| crystal | space group | method | remark | formation energy per atom [eV atom⁻¹] |
|---|---|---|---|---|
| SrAuZn2Ga | I4mm | BLYP | doubtful: it includes the strain energy of another functional's geometry | -0.5 |
| Rb2Zn2AsSb | P-6m2 | PBEsol | - | -0.4 |
| MnPt2 | Immm | PET-OMat-S (machine-learned potential) | not the ground state | -0.3 |
| LuSc2In2N5 | Imm2 | PBEsol | - | -1.1 |
| ZnIn2Te4 | I-4 | PET-OMAD-S (machine-learned potential) | - | -0.3 |
| In2Ga3As3Sb2 | R3m | HSE06 | - | -0.3 |
| VPt4 | I4/m | PBEsol | - | -0.4 |
| LuZrSbO6 | P312 | r2SCAN+D3(BJ) | - | -2.9 |
| LiH3N3C3O3Cl | R3m | r²SCAN | - | -0.9 |
| In2B3N5 | I-4m2 | r²SCAN | - | -0.2 |
| Ti2ZnAl | P4/mmm | PBEsol | - | -0.3 |
| NbNi2 | P6/mmm | PBEsol | - | -0.2 |
| NaAg2TlCl6 | R3 | HSE06 | - | -0.9 |
| SrLaRu2Ge2 | P4mm | LAK | - | -0.6 |
| Zr3V2CN4 | P3m1 | PET-OMat-S (machine-learned potential) | - | -1.0 |
| CaOF | C2/m | LDA | doubtful: it includes the strain energy of another functional's geometry | -3.3 |